DFT results

NbS2Cl2 [C2/m, no. 12] was studied in HSE06 hybrid DFT, where its computed min. direct gap equals 2.33 eV. Within r2SCAN meta-GGA, Zr4RuRh [I422] is found to have an enthalpy of formation of -0.49 eV/atom.